monoclinic MnO6Y2Zn (C2/m) (spin-polarized, FM) was studied in DFT-HSE06, where its net moment equals 0.30 μB/atom.

Within DFT-HSE06, trigonal MnO6PbW (P312) (↑↓↑↓ spin order) is found to have a net moment of 0.00 μB/atom.

Within DFT-r2SCAN, trigonal Co7NiRu2 (P3m1) (pressure: 20 GPa) is found to have a net moment of 1.18 μB/atom.

cubic InIrMn2 (F-43m) was studied in DFT (LDA), where its net moment equals 0.27 μB/atom.

wurtzite MnS (pressure: 1 GPa) was studied in mBEEF (remark: not the ground state), where its net moment equals 2.50 μB/atom.

Within vdW-DF-cx, rhombohedral FeO6Pb2Zn (R3) (ε_[0001] = +3%, uniaxial) is found to have a net moment of 0.21 μB/atom.

cubic Be5Fe (F-43m) was studied in DFT-PBEsol, where its net moment equals 0.23 μB/atom.

Within PBEsol+SOC, hexagonal AlCoTi (P-62m) is found to have a net moment of 0.03 μB/atom.

Within rev-vdW-DF2, monoclinic MnPt2Se6 (C2/m) (AFM, alternating (110) planes) is found to have a net moment of 0.00 μB/atom.

α-MoNiO4 ((001) biaxial strain, ε = +0.8%) was studied in DFT-PBEsol, where its net moment equals 0.33 μB/atom.

tetragonal Al3CoCu3Pt (P4mm) was studied in MS2, where its net moment equals 0.09 μB/atom.

Within DFT (LDA), trigonal BaF6NaV (P312) is found to have a net moment of 0.22 μB/atom.

tetragonal Mn5Ti4W (P4/mmm) was studied in DFT-PBEsol, where its net moment equals 0.15 μB/atom.

Within HSE12, orthorhombic CrIS (Pmmn) is found to have a net moment of 1.00 μB/atom.

orthorhombic GeLaMn (Pmmn) (↑↓↑↓ spin order) was studied in DFT-r2SCAN, where its net moment equals 0.00 μB/atom.

orthorhombic As4Ba2Cr4N (Pmmm) (AFM, alternating (100) planes) was studied in DFT-r2SCAN, where its net moment equals 0.08 μB/atom.

Within MS0, tetragonal CoMn3Sn4 (P4/mmm) is found to have a net moment of 1.55 μB/atom.

tetragonal CoMnSi (I4mm) was studied in DFT-PBEsol, where its net moment equals 0.73 μB/atom.

orthorhombic CoNi6Pd (Pmm2) was studied in DFT-PBEsol, where its net moment equals 0.74 μB/atom.

L21 InMnPd2 ((001) biaxial strain, ε = +2%) was studied in DFT (LDA), where its net moment equals 1.01 μB/atom.

Within DFT-r2SCAN, cubic GaMnPd2 (Fm-3m) is found to have a net moment of 1.09 μB/atom.

monoclinic MnPdS3Se (Cm) (ε_[010] = +1.6%, uniaxial) was studied in r2SCAN+rVV10, where its net moment equals 0.49 μB/atom.

MgMnSi (P4/nmm) (+2.4% uniaxial strain along [001]) was studied in DFT (LDA), where its net moment equals 0.63 μB/atom.

calcite-type BFeO3 (ε_[0001] = +1%, uniaxial) was studied in DFT-PBEsol, where its net moment equals 0.00 μB/atom.

Cr2PdTe6 (P-31m) was studied in DFT (LDA), where its net moment equals 0.55 μB/atom.

Within DFT-PBEsol, NbWCo8 (P4/m) is found to have a net moment of 0.72 μB/atom.

ScFeGe (I4/mmm) (spins alternating (100) planes) was studied in DFT-PBEsol, where its net moment equals 0.00 μB/atom.

Within DFT-HSE06, tetragonal Co7IrTi8 (I4/mmm) (pressure: 16 GPa) is found to have a net moment of 0.44 μB/atom.

tetragonal CaCoP2Rh (I-4m2) ((100) biaxial strain, ε = +1.5%) was studied in DFT-r2SCAN, where its net moment equals 0.21 μB/atom.

Within vdW-DF2, tetragonal CoCu3Sc4 (P4/mmm) is found to have a net moment of 0.05 μB/atom.

cubic CoRu2Si (F-43m) (lattice parameters set to Fe2CoSi values) was studied in DFT (LDA), where its net moment equals 0.38 μB/atom.

orthorhombic Cr2N5Nb2Ru (Imm2) was studied in DFT-HSE06, where its net moment equals 0.45 μB/atom.